Calculated properties

Calculations on CNbTi (space group P3̄m1) (ordered, space group P3̄m1, 25% unlike pairs) with DFT-HSE06 (remark: doubtful: it includes the strain energy of another functional's geometry) yield a total energy with respect to the P3̄m1 configuration with 12% unlike-atom pairs of 27.48 meV per atom.